Calculated properties

amorphous HfO2 with 6.7 OH per nm², reaction O-H* + HfI4 → O-HfI3* + HI at a full inhibitor layer of ethanol (bound by EtOH + OH* → C2H5O* + H2O; 5.9 per nm²), less one molecule per cell,, 1.19 nm² cell; optB88-vdW//r²SCAN+rVV10 (remark: not checked against measurements; one patch of a glass that a learned potential made); reaction energy between isolated reactants and isolated products 0.50 eV
H-terminated Si(110) (one H per top-layer Si atom), reaction Si2H6 → SiH2(SiH3)* + H* (opening one of the surface's Si-Si bonds), 1.25 nm² cell; optB88-vdW//r²SCAN+rVV10 (remark: not checked against measurements); reaction energy from the separated reactants to the adsorbed products 0.73 eV